First-principles data

## Ca2NCl (calcium nitride chloride) in R-3m, No. 166, shear strain of +3% between the [1-100] and [11-20] directions
HSE06@PBE results
computed band gap: 3.6 eV

## wurtzite ZnTe in P63mc
hybrid DFT (HSE06) results
lattice constant a: 4.334 Å
lattice constant c: 7.128 Å
density: 5.528 g/cm³
mean distance to the nearest neighbour: 2.659 Å
shortest distance from Te to its first shell of neighbours: 2.659 Å
longest distance from Te to its first shell of neighbours: 2.665 Å
measured: a = 4.31, c = 7.09 Å (hexagonal high-temperature form, high-temperature form, above 430 C); ZnTe (cubic, F-43m): density 5.67 g/cm³ (single crystal)